Computed values

Within r2SCAN+U+rVV10, MoAs2O7 [P21/c] is found to have a C$_{44}$ of 22.7 GPa, a C$_{55}$ of 24.2 GPa, a C$_{66}$ of 16.1 GPa, a C$_{15}$ of -1.0 GPa, a C$_{25}$ of -0.3 GPa and a C$_{35}$ of 18.3 GPa.